DFT results

With r2SCAN+U, we obtain for kröhnkite-type Na2Fe(SO4)2·2H2O a magnetic moment of 0.00 Bohr magnetons per atom.

With r²SCAN, we obtain for WNiIr2 [I4/mmm, no. 139] a magnetic moment of 0.06 Bohr magnetons per atom.

With r²SCAN, we obtain for Ca2LaGaN [P4/mmm, no. 123] a magnetic moment of 0.00 Bohr magnetons per atom.

With r²SCAN, we obtain for Gd3YC2Te2 [P3m1, no. 156] a magnetic moment of 0.88 Bohr magnetons per atom.

Calculations on Ca2MnIr3Ge4 [P-4m2] with r²SCAN yield a magnetic moment of 0.00 Bohr magnetons per atom.

With r²SCAN, we obtain for ZrTi3Zn [Cmcm, no. 63] a magnetic moment of 0.16 Bohr magnetons per atom.

Calculations on Sr2YMoO6 [C2/m] with r2SCAN+U yield a magnetic moment of 0.00 Bohr magnetons per atom.

With r2SCAN+U, we obtain for K2CuNiO4 [Fdd2, no. 43] a magnetic moment of 0.00 Bohr magnetons per atom.

With r2SCAN+rVV10, we obtain for MnZrS4 [P2/m, no. 10] a magnetic moment of 0.00 Bohr magnetons per atom.

Calculations on UHICl [R3m, no. 160] with r2SCAN+rVV10 yield a magnetic moment of 0.00 Bohr magnetons per atom.

With r²SCAN, we obtain for Y2NiRh3Ge4 [P-4m2, no. 115] a magnetic moment of 0.10 Bohr magnetons per atom.

Calculations on Cs4Ag3CuF12 [Im-3m, no. 229] with r²SCAN yield a magnetic moment of 0.00 Bohr magnetons per atom.

Calculations on La5MnOs3O16 [P-1, no. 2] with r2SCAN+U yield a magnetic moment of 0.00 Bohr magnetons per atom.

Calculations on AuGe(PO4)2 [C2/m, no. 12] with r²SCAN yield a magnetic moment of 0.00 Bohr magnetons per atom.

With r2SCAN+U, we obtain for MnAlO4 [I41md, no. 109] a magnetic moment of 0.33 Bohr magnetons per atom.

Calculations on Hf3Ti3In2 [Immm] with r²SCAN yield a magnetic moment of 0.00 Bohr magnetons per atom.

Calculations on Ba2Cu(AsO4)2 [C2/m, no. 12] with r2SCAN+U yield a magnetic moment of 0.00 Bohr magnetons per atom.

With r²SCAN, we obtain for Ca4NpN5 [I4/m] a magnetic moment of 0.00 Bohr magnetons per atom.

With r2SCAN+U, we obtain for Na2RaU2O7 [I4/mmm, no. 139] a magnetic moment of 0.00 Bohr magnetons per atom.

With r2SCAN+rVV10, we obtain for Pb2CuCl6 [P21/c, no. 14] a magnetic moment of 0.11 Bohr magnetons per atom.

With r²SCAN, we obtain for MnNiCuGa [F-43m, no. 216] a magnetic moment of 1.02 Bohr magnetons per atom.

With r²SCAN, we obtain for Sc5NpN6 [C2/m, no. 12] a magnetic moment of 0.00 Bohr magnetons per atom.

Calculations on D03 V3Al with r²SCAN yield a magnetic moment of 0.00 Bohr magnetons per atom.

Calculations on ZnMnF6 [P-31c, no. 163] with r2SCAN+U yield a magnetic moment of 0.38 Bohr magnetons per atom. As measured, ZnMnF6 (LiSbF6 type, R-3) has a saturation moment per atom of 0.359 μB (4.2 K, magnetization vs 1/H).

With r²SCAN, we obtain for U2Np3ScP6 [C2/m, no. 12] a magnetic moment of 1.42 Bohr magnetons per atom.

Calculations on cubic Laves phase CePt2 with r²SCAN yield a magnetic moment of 0.34 Bohr magnetons per atom.

Calculations on Cu2Cr3GeS8 [R-3m, no. 166] with r²SCAN yield a magnetic moment of 0.00 Bohr magnetons per atom.

With r2SCAN+U, we obtain for Rb3LiPu2O9 [P-3m1] a magnetic moment of 0.00 Bohr magnetons per atom.

With r²SCAN, we obtain for NiPdPt2 [R-3m, no. 166] a magnetic moment of 0.48 Bohr magnetons per atom.

Calculations on Na4CoCr3O8 [C2/m] with r2SCAN+U yield a magnetic moment of 0.19 Bohr magnetons per atom.

Calculations on Ni3Sb4O6F6 [I-43m] with r2SCAN+U yield a magnetic moment of 0.00 Bohr magnetons per atom.

With r²SCAN, we obtain for CuMnS2 [Pmma, no. 51] a magnetic moment of 1.00 Bohr magnetons per atom.